Relaxed structures from a DFT study of SiH2Cl2 adsorbed on β-Si3N4(10-10) with 4.5 NH2 and 4.5 NH per nm²

They can include metastable forms and reference structures, such as a clean host or a free molecule. Learned potentials proposed many of the starting structures, and made any amorphous part.

A slab (Cl2H32N54Si37), relaxed in r2SCAN+rVV10 with the first 48 atoms held:
125
Lattice="11.5584 0 0 -1.5723 11.451 0 0 0 30" pbc="T T F"
H 10.957 0.417 5
H 8.768 2.325 5
H 6.58 4.234 5
H 4.391 6.143 5
H 2.203 8.051 5
H 0.014 9.96 5
H 4.838 0.961 6.159
H 2.649 2.869 6.159
H 0.461 4.778 6.159
H 9.831 6.686 6.159
H 7.642 8.595 6.159
H 5.454 10.504 6.159
Si 10.872 0.317 6.477
Si 8.683 2.225 6.477
Si 6.495 4.134 6.477
Si 4.306 6.042 6.477
Si 2.118 7.951 6.477
Si -0.071 9.859 6.477
N 5.232 0.477 6.955
N 9.247 0.663 6.975
N 3.044 2.386 6.955
N 7.058 2.571 6.975
N 0.855 4.294 6.955
N 4.87 4.48 6.975
N 10.225 6.203 6.955
N 2.681 6.388 6.975
N 8.037 8.111 6.955
N 0.493 8.297 6.975
N 5.848 10.02 6.955
N 9.863 10.205 6.975
N 0.355 1.511 7.179
N 9.725 3.42 7.179
N 7.536 5.328 7.179
N 5.348 7.237 7.179
N 3.159 9.145 7.179
N 0.971 11.054 7.179
Si 1.998 1.187 7.629
Si -0.191 3.095 7.629
Si 9.18 5.003 7.629
Si 6.991 6.912 7.629
Si 4.803 8.82 7.629
Si 2.614 10.729 7.629
Si 6.138 1.516 7.997
Si 3.95 3.425 7.997
Si 1.761 5.333 7.997
Si -0.427 7.242 7.997
Si 8.943 9.15 7.997
Si 6.754 11.059 7.997
N 7.249 0.601 8.945
N 5.064 2.509 8.945
N 2.876 4.412 8.944
N 7.866 10.14 8.944
N 0.687 6.328 8.953
N 10.063 8.237 8.953
N -0.082 3.172 9.35
N 2.124 1.282 9.351
N 9.296 5.084 9.356
N 7.115 6.997 9.36
N 4.932 8.906 9.36
N 2.745 10.821 9.356
Si 3.249 0.371 10.302
Si 1.045 2.26 10.303
Si 10.419 4.162 10.308
Si 8.241 6.08 10.312
Si 6.058 7.996 10.31
Si 3.874 9.915 10.305
Si 7.381 0.744 10.671
Si 5.2 2.645 10.669
Si 2.997 4.527 10.667
Si 0.797 6.448 10.681
Si 10.184 8.373 10.683
Si 7.996 10.284 10.67
N 9.013 0.408 11.132
N 6.834 2.326 11.144
N 4.641 4.222 11.145
N 2.449 6.115 11.134
N 9.63 9.95 11.145
N 0.265 8.033 11.193
N 4.168 1.43 11.279
N 1.952 3.332 11.272
N -0.247 5.245 11.291
N 9.137 7.163 11.303
N 6.954 9.069 11.308
N 4.776 10.975 11.305
N 0.158 1.23 11.373
N 9.535 3.135 11.385
N 7.348 5.057 11.393
N 5.157 6.955 11.387
N 2.973 8.863 11.365
N 0.778 10.783 11.357
Si 5.714 5.371 11.847
Si 3.52 7.289 11.779
Si 1.341 9.225 11.84
Si 10.089 1.556 11.861
Si 7.912 3.474 11.867
Si -0.852 11.112 11.854
H 7.311 8.632 12.148
H 5.138 10.532 12.139
H 4.327 1.133 12.23
H 9.432 6.759 12.182
H 1.846 3.221 12.272
H -0.118 4.938 12.25
H 2.987 4.614 13.495
N 10.027 1.244 13.553
N 7.887 3.212 13.569
N 5.625 5.169 13.55
H 0.988 6.397 13.631
N 3.316 7.08 13.566
N 1.415 9.099 13.578
N -0.892 10.83 13.555
H 9.1 1.389 13.935
H 2.765 7.902 13.887
H 9.744 11.05 13.926
H 7.017 3.451 14.023
H 4.84 4.758 14.026
H 4.209 7.025 14.046
H 0.491 9.127 14.001
H 1.92 9.891 13.968
H 10.679 1.803 14.095
H 8.663 3.612 14.084
Si 2.113 5.603 14.143
H -0.227 11.391 14.078
H 6.301 5.573 14.179
Cl 0.619 3.888 14.488
Cl 2.59 5.889 16.143

A slab (Cl2H32N54Si37), relaxed in r2SCAN+rVV10 with the first 48 atoms held:
125
Lattice="11.5584 0 0 -1.5723 11.451 0 0 0 30" pbc="T T F"
H 10.957 0.417 5
H 8.768 2.325 5
H 6.58 4.234 5
H 4.391 6.143 5
H 2.203 8.051 5
H 0.014 9.96 5
H 4.838 0.961 6.159
H 2.649 2.869 6.159
H 0.461 4.778 6.159
H 9.831 6.686 6.159
H 7.642 8.595 6.159
H 5.454 10.504 6.159
Si 10.872 0.317 6.477
Si 8.683 2.225 6.477
Si 6.495 4.134 6.477
Si 4.306 6.042 6.477
Si 2.118 7.951 6.477
Si -0.071 9.859 6.477
N 5.232 0.477 6.955
N 9.247 0.663 6.975
N 3.044 2.386 6.955
N 7.058 2.571 6.975
N 0.855 4.294 6.955
N 4.87 4.48 6.975
N 10.225 6.203 6.955
N 2.681 6.388 6.975
N 8.037 8.111 6.955
N 0.493 8.297 6.975
N 5.848 10.02 6.955
N 9.863 10.205 6.975
N 0.355 1.511 7.179
N 9.725 3.42 7.179
N 7.536 5.328 7.179
N 5.348 7.237 7.179
N 3.159 9.145 7.179
N 0.971 11.054 7.179
Si 1.998 1.187 7.629
Si -0.191 3.095 7.629
Si 9.18 5.003 7.629
Si 6.991 6.912 7.629
Si 4.803 8.82 7.629
Si 2.614 10.729 7.629
Si 6.138 1.516 7.997
Si 3.95 3.425 7.997
Si 1.761 5.333 7.997
Si -0.427 7.242 7.997
Si 8.943 9.15 7.997
Si 6.754 11.059 7.997
N 7.251 0.586 8.932
N 5.063 2.501 8.946
N 2.871 4.417 8.941
N 0.689 6.33 8.946
N 10.058 8.238 8.945
N 7.869 10.138 8.939
N 2.104 1.27 9.359
N -0.065 3.187 9.363
N 9.308 5.097 9.365
N 7.119 7.013 9.362
N 4.926 8.92 9.363
N 2.723 10.812 9.356
Si 3.246 0.368 10.31
Si 1.069 2.283 10.324
Si 10.452 4.199 10.315
Si 8.267 6.126 10.308
Si 6.066 8.026 10.314
Si 3.869 9.927 10.319
Si 7.399 0.741 10.645
Si 5.205 2.648 10.674
Si 3.01 4.571 10.66
Si 0.833 6.491 10.669
Si 10.209 8.402 10.667
Si 8.022 10.297 10.655
N 9.044 0.429 11.098
N 6.89 2.345 11.057
N 4.669 4.264 11.077
N 2.475 6.158 11.137
N 0.287 8.074 11.132
N 9.658 9.985 11.13
N 4.159 1.446 11.274
N 1.978 3.366 11.297
N -0.209 5.279 11.304
N 9.177 7.184 11.3
N 6.991 9.089 11.276
N 4.783 11.007 11.277
N 0.174 1.273 11.428
N 9.563 3.176 11.417
N 7.368 5.095 11.401
N 5.186 6.999 11.421
N 2.988 8.9 11.408
N 0.793 10.807 11.413
Si 10.085 1.574 11.85
Si 7.913 3.507 11.774
Si 5.718 5.406 11.791
Si 3.533 7.32 11.863
Si 1.352 9.225 11.878
Si -0.84 11.135 11.873
H 0.101 4.871 12.176
H 9.499 6.768 12.162
H 4.12 1.316 12.277
H 2.171 3.078 12.25
H 7.071 8.855 12.254
H 4.617 11.024 12.277
H 5.404 2.743 12.882
N 9.809 1.334 13.533
N 7.677 3.4 13.555
N 5.6 5.102 13.566
N 3.503 7.017 13.568
N 1.295 8.928 13.573
N -0.911 10.848 13.574
H 4.671 5.46 13.847
H 9.147 0.652 13.872
H 8.194 2.58 13.887
H 8.114 4.196 14.014
H 2.567 7.071 13.955
H 0.389 9.16 13.969
H 9.729 10.949 13.983
H 6.262 5.681 14.08
H 4.078 7.657 14.106
H 2.002 9.419 14.108
H -0.252 11.385 14.127
Si 5.768 3.195 14.214
H 10.418 1.68 14.257
Cl 6.264 0.989 14.665
Cl 3.573 3.116 14.721
H 6.167 3.639 15.568

A slab (Cl2H32N54Si37), relaxed in r2SCAN+rVV10 with the first 48 atoms held:
125
Lattice="11.5584 0 0 -1.5723 11.451 0 0 0 30" pbc="T T F"
H 10.957 0.417 5
H 8.768 2.325 5
H 6.58 4.234 5
H 4.391 6.143 5
H 2.203 8.051 5
H 0.014 9.96 5
H 4.838 0.961 6.159
H 2.649 2.869 6.159
H 0.461 4.778 6.159
H 9.831 6.686 6.159
H 7.642 8.595 6.159
H 5.454 10.504 6.159
Si 10.872 0.317 6.477
Si 8.683 2.225 6.477
Si 6.495 4.134 6.477
Si 4.306 6.042 6.477
Si 2.118 7.951 6.477
Si -0.071 9.859 6.477
N 5.232 0.477 6.955
N 9.247 0.663 6.975
N 3.044 2.386 6.955
N 7.058 2.571 6.975
N 0.855 4.294 6.955
N 4.87 4.48 6.975
N 10.225 6.203 6.955
N 2.681 6.388 6.975
N 8.037 8.111 6.955
N 0.493 8.297 6.975
N 5.848 10.02 6.955
N 9.863 10.205 6.975
N 0.355 1.511 7.179
N 9.725 3.42 7.179
N 7.536 5.328 7.179
N 5.348 7.237 7.179
N 3.159 9.145 7.179
N 0.971 11.054 7.179
Si 1.998 1.187 7.629
Si -0.191 3.095 7.629
Si 9.18 5.003 7.629
Si 6.991 6.912 7.629
Si 4.803 8.82 7.629
Si 2.614 10.729 7.629
Si 6.138 1.516 7.997
Si 3.95 3.425 7.997
Si 1.761 5.333 7.997
Si -0.427 7.242 7.997
Si 8.943 9.15 7.997
Si 6.754 11.059 7.997
N 7.252 0.602 8.945
N 5.066 2.503 8.945
N 10.055 8.232 8.945
N 7.866 10.143 8.944
N 2.875 4.419 8.953
N 0.693 6.329 8.953
N 2.105 1.262 9.35
N -0.073 3.174 9.356
N 9.306 5.088 9.359
N 7.12 6.998 9.358
N 4.934 8.911 9.356
N 2.741 10.824 9.351
Si 3.234 0.35 10.304
Si 1.049 2.253 10.309
Si 10.432 4.172 10.31
Si 8.247 6.087 10.307
Si 6.061 8.004 10.305
Si 3.863 9.909 10.302
Si 7.384 0.733 10.668
Si 5.185 2.618 10.669
Si 2.985 4.538 10.682
Si 0.815 6.464 10.684
Si 10.185 8.374 10.672
Si 7.997 10.281 10.671
N 9.017 0.41 11.141
N 4.637 4.205 11.132
N 0.26 8.041 11.147
N 9.628 9.949 11.138
N 6.831 2.311 11.152
N 2.453 6.123 11.192
N 4.143 1.422 11.272
N 1.943 3.334 11.292
N -0.232 5.253 11.304
N 9.141 7.159 11.307
N 6.964 9.062 11.308
N 4.784 10.967 11.28
N 0.162 1.229 11.39
N 9.539 3.144 11.39
N 7.341 5.043 11.373
N 5.161 6.953 11.367
N 2.967 8.87 11.357
N 0.774 10.771 11.371
Si 7.906 3.468 11.844
Si 5.707 5.379 11.78
Si 3.529 7.312 11.847
Si 10.094 1.559 11.855
Si 1.338 9.202 11.855
Si -0.852 11.099 11.865
H 7.341 8.607 12.128
H 0.066 4.849 12.181
H 9.487 6.727 12.154
H 4.971 10.645 12.218
H 4.03 1.318 12.272
H 2.075 3.026 12.251
H 5.186 2.703 13.5
N 10.041 1.271 13.553
N 7.805 3.368 13.567
H 3.187 4.487 13.612
N 5.535 5.154 13.566
N 3.602 7.179 13.58
N 1.301 8.923 13.556
N -0.899 10.791 13.557
H 5.054 5.988 13.937
H 0.384 9.15 13.931
H 9.736 10.942 13.947
H 9.145 1.285 14.014
H 7.181 2.712 14.012
H 6.447 4.994 13.995
H 2.68 7.204 14.005
H 4.112 7.964 13.977
H 10.745 1.713 14.13
H 8.653 3.482 14.099
Si 4.313 3.702 14.135
H 1.976 9.474 14.076
H -0.24 11.353 14.088
Cl 2.802 1.977 14.469
Cl 4.748 3.993 16.141

A slab (Cl2H32N54Si37), relaxed in r2SCAN+rVV10 with the first 48 atoms held:
125
Lattice="11.5584 0 0 -1.5723 11.451 0 0 0 30" pbc="T T F"
H 10.957 0.417 5
H 8.768 2.325 5
H 6.58 4.234 5
H 4.391 6.143 5
H 2.203 8.051 5
H 0.014 9.96 5
H 4.838 0.961 6.159
H 2.649 2.869 6.159
H 0.461 4.778 6.159
H 9.831 6.686 6.159
H 7.642 8.595 6.159
H 5.454 10.504 6.159
Si 10.872 0.317 6.477
Si 8.683 2.225 6.477
Si 6.495 4.134 6.477
Si 4.306 6.042 6.477
Si 2.118 7.951 6.477
Si -0.071 9.859 6.477
N 5.232 0.477 6.955
N 9.247 0.663 6.975
N 3.044 2.386 6.955
N 7.058 2.571 6.975
N 0.855 4.294 6.955
N 4.87 4.48 6.975
N 10.225 6.203 6.955
N 2.681 6.388 6.975
N 8.037 8.111 6.955
N 0.493 8.297 6.975
N 5.848 10.02 6.955
N 9.863 10.205 6.975
N 0.355 1.511 7.179
N 9.725 3.42 7.179
N 7.536 5.328 7.179
N 5.348 7.237 7.179
N 3.159 9.145 7.179
N 0.971 11.054 7.179
Si 1.998 1.187 7.629
Si -0.191 3.095 7.629
Si 9.18 5.003 7.629
Si 6.991 6.912 7.629
Si 4.803 8.82 7.629
Si 2.614 10.729 7.629
Si 6.138 1.516 7.997
Si 3.95 3.425 7.997
Si 1.761 5.333 7.997
Si -0.427 7.242 7.997
Si 8.943 9.15 7.997
Si 6.754 11.059 7.997
N 7.252 0.601 8.947
N 5.062 2.507 8.947
N 2.873 4.416 8.945
N 0.685 6.325 8.945
N 10.055 8.235 8.947
N 7.87 10.146 8.945
N 2.125 1.268 9.358
N -0.064 3.177 9.358
N 9.307 5.085 9.358
N 7.117 6.99 9.357
N 4.927 8.899 9.356
N 2.738 10.806 9.355
Si 3.24 0.341 10.306
Si 1.051 2.252 10.308
Si 10.421 4.16 10.309
Si 8.23 6.067 10.308
Si 6.038 7.972 10.305
Si 3.852 9.88 10.306
Si 7.365 0.719 10.675
Si 5.178 2.629 10.675
Si 2.99 4.54 10.673
Si 0.803 6.447 10.673
Si 10.172 8.356 10.674
Si 7.981 10.26 10.674
N 4.622 4.202 11.146
N 0.245 8.02 11.148
N 8.998 0.382 11.158
N 6.81 2.293 11.16
N 2.435 6.114 11.152
N 9.615 9.929 11.163
N 4.135 1.416 11.309
N 1.949 3.325 11.309
N -0.237 5.233 11.309
N 9.131 7.141 11.31
N 6.947 9.037 11.304
N 4.752 10.956 11.291
N 0.15 1.206 11.359
N 9.524 3.115 11.365
N 7.335 5.025 11.363
N 5.147 6.929 11.363
N 2.96 8.841 11.367
N 0.771 10.745 11.358
Si 10.083 1.542 11.839
Si 7.895 3.454 11.845
Si 5.706 5.357 11.846
Si 1.332 9.173 11.842
Si -0.851 11.091 11.842
Si 3.522 7.268 11.853
H 4.514 0.96 12.13
H 2.339 2.863 12.122
H 0.151 4.772 12.123
H 9.513 6.682 12.127
H 7.37 8.533 12.073
H 5.042 10.565 12.177
N 10.026 1.314 13.568
N 7.864 3.217 13.559
N 5.658 5.09 13.551
N 3.487 7.017 13.559
N 1.282 8.918 13.551
H 8.05 9.92 13.579
N -0.86 10.894 13.564
H 9.126 1.653 13.913
H 6.945 3.421 13.941
H 4.743 5.317 13.933
H 10.745 1.846 14.05
H 2.587 7.256 13.963
H 0.377 9.137 13.953
H -0.069 11.332 14.021
H 9.847 11.25 13.983
H 8.534 3.794 14.056
H 6.345 5.63 14.066
H 4.213 7.505 14.072
H 1.995 9.413 14.074
Cl 5.588 11.059 14.663
Si 7.357 10.043 14.858
Cl 6.889 8.121 15.458
H 8.143 10.662 15.937
